Simulation summary

A surface Mo atom (bonded to 10 Mo, and to Cl of the adsorbate; level with the adsorbate-free surface's top heavy atom; one of 4 alike) beside reacted HfCp2Cl2 (split into C10H9ClHf (on Mo), H (on Mo) and Cl (on Mo)) on pristine Mo(110) (0.89 nm⁻² coverage) was studied in r2SCAN on r2SCAN+rVV10 geometries (remark: other products may be lower), where its Bader charge of Mo (ground state) equals 0.06 e and its Bader charge of Mo (with the core hole, counting its charge) equals -0.36 e.